Calculated properties

With RPBE + dilute-defect thermodynamics with r2SCAN vibrations, we obtain for an Al-site vacancy (V(Al)) in Re2Al [I4/mmm, no. 139] (remark: the same calculation in r2SCAN missed its lab check on diffusion in compounds) a base-10 logarithm of the equilibrium number of defects per lattice site at 400 °C in the stoichiometric compound of -19.3, a log₁₀ of the thermal-equilibrium defect concentration per lattice site at 400 °C for an 0.2 at.% Al excess of -23.8 and a log₁₀ of the thermal-equilibrium defect concentration per lattice site at 400 °C for an 0.2 at.% Re excess of -14.7.

With rev-vdW-DF2, we obtain for HCOO* dissociation to CO2* + H* at the (10-11) surface of ruthenium a TS C···H distance (bond cleavage) of 1.48 Å, a ν‡ (magnitude of the imaginary frequency, fixed slab) of 653 cm⁻¹, a net atomic Bader charges summed over the adsorbate in the transition state of -0.95 e and a zero-point energy contribution to the forward activation barrier of -0.18 eV.

With HSE06 (partly with r2SCAN force constants) + T-matrix and Boltzmann transport, we obtain for an interstitial O atom (O(i)) in cubic GaP (-2 charge state, 1 × 10²⁰ defects per cm³, excluding phonon scattering by free carriers) (remark: the same calculation in r2SCAN missed its lab check on dopants that give free carriers; the defect's scattering is probably a little low) a ⟨τph-def⁻¹⟩ at 0.5 THz (IFC perturbation only) of 0.021 ns⁻¹, a ⟨τph-def⁻¹⟩ at 1 THz (IFC perturbation only) of 0.37 ns⁻¹, a ⟨τph-def⁻¹⟩ at 1.5 THz (IFC perturbation only) of 2.4 ns⁻¹, a ⟨τph-def⁻¹⟩ at 2 THz (IFC perturbation only) of 14 ns⁻¹ and a ⟨τph-def⁻¹⟩ at 3 THz (IFC perturbation only) of 90 ns⁻¹.

With RPBE//rev-vdW-DF2, we obtain for the CF3 adsorbate on Rh(211) (remark: the same calculation in rev-vdW-DF2 missed its lab check) a formation energy referenced to gas-phase HF, CH4 and H2 of 2.76 eV.

With ωB97X-D3(BJ), we obtain for gaseous RuHF2⁻ (triplet, anion of: difluorohydridoruthenium) a r(Ru-H) of 1.578 Å, a distance between the central Ru atom and a coordinating F atom of 1.936 Å, a θ(F–Ru–F) of 165 deg, a minimum bond angle θ(F–Ru–H) of 95 deg and a largest F–Ru–H bond angle of 99 deg.

Calculations on an isolated system of one neutral potassium atom and one neutral bismuth atom (lowest-lying state found, measured from the free-atom dissociation limit) with scalar-relativistic r2SCAN (remark: not checked against measurements; lacks spin-orbit coupling, which matters here) yield an energy relative to the separated atoms at R = 1.8 Å of 10.85 eV, an energy relative to the separated atoms at R = 2 Å of 5.450 eV, an energy relative to the separated atoms at R = 2.2 Å of 2.836 eV, an energy relative to the separated atoms at R = 2.4 Å of 1.098 eV, an energy relative to the separated atoms at R = 2.6 Å of 0.075 eV and an energy relative to the separated atoms at R = 2.8 Å of -0.491 eV.

Calculations on gaseous SiH2(OSiH3) (name: dihydrido(siloxo)silicon) with binary-encounter-Bethe (BEB) theory on Hartree-Fock orbitals with an ωB97M-V threshold (remark: not checked against measurements) yield an electron-impact TICS at 70 eV of 9.11 Å², an electron-impact TICS at 100 eV of 8.71 Å², an electron-impact TICS at 200 eV of 6.73 Å², an electron-impact TICS at 500 eV of 3.87 Å² and an electron-impact TICS at 1000 eV of 2.32 Å².

Calculations on a (311)-oriented surface of TiC [Fm-3m, no. 225] (outermost Ti atom on the Ti-terminated side of a relaxed C/Ti-terminated slab, 15.7 Å thick, 1×1 surface cell, interlayer spacing 0.65 Å at the cut) with DFT-r2SCAN (remark: may depend on the slab's thickness; r2SCAN probably overstates the clean faces' magnetism) yield an out-of-plane displacement Δz from the bulk site (positive outward) of -0.17 Å, a displacement parallel to the surface from the ideal bulk site of 0.11 Å, a partial charge from Bader analysis of 1.33 e, a shortest Ti-C interatomic distance of 2.011 Å and an atomic magnetic moment of 0.37 μ_B.

Calculations on Au adsorbed on free-standing single-layer 2H-WTe2 with r2SCAN+rVV10 (remark: a further charge may be stable) yield a stable defect charge q (EF = midgap) of 0.00 e.

With r2SCAN+rVV10, we obtain for a TiN(001)/P4mm-BaTiO3(001)/TiN(001) capacitor under short-circuit boundary conditions (16 cation planes thick, ending in TiO2 below and BaO above, rock-salt TiN strained to fit the film, abrupt single-domain model, polarized away from the top interface, at the interface that the polarization points away from) (remark: not checked against measurements; the electrode is strained by up to 6.1%) a vertical distance between the outermost film cations and the electrode's surface plane of 2.91 Å, a rumpling of the electrode's first atomic plane of 0.85 Å, a Q_Bader/A of the electrode's nearer half of 2.22 e/nm², an average net Bader charge of the outermost O in the film of -1.29 e and a maximum protrusion of film oxygen beyond the film's outermost cations of 0.61 Å.

With LAK on r2SCAN geometries, we obtain for an O atom (bonded to 3 In; 3.29 Å from the defect) at interstitial H (charge -1; as H on metal; nearest metals In at 1.9 Å, In at 2.0 Å, Ga at 3.2 Å, Ga at 3.3 Å and Ga at 3.4 Å) in amorphous InGaZnO4 (a-InGaZnO4) (remark: such values missed their lab check; a learned potential made the glass; usually not the lowest form at this charge; includes a lasting rearrangement of the glass) a NQCC C_Q for ¹⁷O of 4.48 MHz.

With ωB97M-V//ωB97X-D3(BJ), we obtain for Al(OH)⁺ formation from gas-phase AlH(OH) (e⁻ + AlH(OH) → Al(OH)⁺ + H + 2e⁻) (remark: not checked against measurements) a thermodynamic threshold (T = 0 K) of 10.37 eV.

With rev-vdW-DF2, we obtain for the Hf_Ta defect 4.2 Å beneath the Si-terminated (10-12) surface of TaSi2 a Hf height above the topmost atoms of the clean surface of -4.14 Å, a Hf offset from the lattice site of 0.02 Å, a d_min(Hf–Si) of 2.64 Å, a d_min(Hf–Ta) of 3.18 Å, a Hf Bader charge of 1.21 e and a largest host-lattice atomic displacement u_max of 0.05 Å.

With rev-vdW-DF2//r2SCAN+rVV10, we obtain for the reaction [C2H5O]* + MoCl5 → Cl* + [C2H5O]MoCl4 at a full inhibitor layer of ethanol (bound by EtOH + OH* → C2H5O* + H2O; 5.4 per nm²), less one molecule per cell, on a-Al2O3 with an OH site density of 7.2 sites/nm² (surface cell area 1.11 nm²) (remark: not checked against measurements; in the adsorbed product the ligand only bridges to the surface; one patch of a glass that a learned potential made; the slab has a lower form) a reaction energy before product desorption, relative to the separated reactants of -0.70 eV.

With DFT-r2SCAN, we obtain for layered hexagonal ZnO doped with 8.33 cat% Ca, held flat (zero pressure, one Zn44Ca4O48 SQS) (remark: not checked against measurements) a cell parameter a of 3.460 Å and a c of 4.502 Å.

Calculations on the gas-phase dissociative electron attachment e⁻ + AlH2(NHtBu) → AlH(NHtBu)⁻ + H with r2SCAN-D4//ωB97X-D3(BJ) (remark: not checked against measurements) yield a thermodynamic threshold (T = 0 K) of 2.57 eV.

Calculations on the reaction N-H* + Hf(NEt2)4 → N-Hf(NEt2)3* + HNEt2 (first ligand exchange) on β-Si3N4(0001) with mixed NH2 (6.0 per nm²) and NH (6.0 per nm²) termination (1.50 nm² supercell) with rev-vdW-DF2//r2SCAN+rVV10 (remark: r2SCAN+rVV10 missed its lab check on barriers) yield a ΔE‡ (from the adsorbed state) of 1.25 eV, an ETS relative to separated reactants of 0.46 eV and a reverse reaction barrier relative to the adsorbed product state of 0.19 eV.

With a collision-limit estimate on ωB97M(2)//PBE0-D3(BJ), we obtain for the gas-phase reaction Sc(triaz)3 → Sc(triaz)2 + triaz (triaz: 1,3-diisopropyltriazenido) (remark: not checked against measurements; the functionals disagree widely) an upper bound on log10(k∞/s⁻¹) at 200 °C of -28.1, an upper bound on log10(k∞/s⁻¹) at 300 °C of -18.9 and an upper bound on log10(k∞/s⁻¹) at 400 °C of -12.5.

Calculations on tungsten incorporated at one Si lattice site 3.1 Å beneath the PtSi(011) surface (Si-terminated) (W relaxes to an off-site position, axes chosen so that b < a < c) with RPBE on rescaled rev-vdW-DF2 geometries (remark: the same calculation in rev-vdW-DF2 missed its lab check on pure metals; a host atom moved far off its site) yield a formation energy of substitutional W on the Si site (referenced to the elemental solids) of 2.81 eV and an energy change on moving the impurity to this site from an equivalent site 5.1 Å below the surface of -0.65 eV.

Calculations on an interstitial Ru atom (Ru(i)) in zinc-blende BN with DFT-HSE06 (remark: a lower state may be missing; this method missed its lab check) yield a max. stable charge state q of 2 e and a lowest stable charge state q of -2 e.

Calculations on an ordered monolayer of the amine C18H39N (R-NH2 → RNH2*, R = octadecyl) on bare anatase TiO2(101) slab (2.58 molecules/nm², 1 per cell) with BEEF-vdW on rev-vdW-DF2 geometries (remark: this kind of calculation missed its lab check; such changes were mostly too negative) yield a coating-induced work function change Δφ from the vacuum level shift under flat-band conditions of -1.80 eV.

Calculations on the Mg–vacancy complex (Mg(Si)–V(C)) in 4H-SiC [P6_3mc, no. 186] (4H polytype, charge -1, spin 1/2, on the hexagonal site of C and the quasi-cubic site of Si, about Cs symmetry, nucleus: Si with 4 C at 1.88 to 1.89 Å, 3.01 Å from the atom with the most spin) with r2SCAN on HSE06 geometries (remark: the isotropic part lacks core polarization) yield an isotropic hyperfine constant a(²⁹Si) of -30.9 MHz and a ²⁹Si dipolar hyperfine coupling T (A∥ = a_iso + 2T) of -2.78 MHz.

Calculations on the surface step CH3N(CH2)CH3* + O* → CH3N(CH)CH3* + OH* on the (110) face of tungsten with rev-vdW-DF2 (remark: this method missed its lab check) yield an activation energy relative to the separately adsorbed reactants of 1.35 eV.

With DFT-r2SCAN, we obtain for an In atom (bonded to 5 O; 2.83 Å from the defect) at an O vacancy (charge +2; the missing O was bonded to 4 In; nearest metals In at 2.3 Å, In at 2.4 Å, In at 2.4 Å, In at 2.8 Å and In at 3.4 Å) in amorphous InGaZnO_x (In/Ga/Zn molar ratio 10/1/1) (remark: not checked against measurements; a learned potential made the glass; without the cell's charged background, about 0.2 eV higher per unit of positive charge; with the core hole its sign may differ) an initial-state In 1s core-level shift (CLS) from the mean In binding energy in the defect-free film of 0.27 eV and an initial-state ΔBE(In 1s) vs. the same atom without the defect of 0.31 eV.